BaCaNi₂Ru₂Ge₄ in C222, no. 21
functional: r²SCAN
electronic density of states near the Fermi level (within about 0.4 eV): 0.404 states/eV per atom
largest normal-mode wavenumber at the simulation cell's Brillouin-zone center: 283.6 1/cm
mixing enthalpy with respect to I4̄m2 CaNiRuGe₂ and I4̄m2 BaNiRuGe₂: 47.55 meV per atom

Zr₂HfN in Immm, no. 71
functional: GGA-PBEsol
remark: without LO-TO splitting
highest Γ-point phonon frequency: 569 1/cm

delafossite CuInO₂ in R3̄m, no. 166, +3.6% shear strain between [0001] and [1-100]
functional: LDA+U
softest optical mode frequency at q = 0 (negative if unstable): 125.5 1/cm

TiPd₃Zn₂ in P4/mmm, no. 123
functional: GGA-PBEsol
volume: 14.1 Å3/atom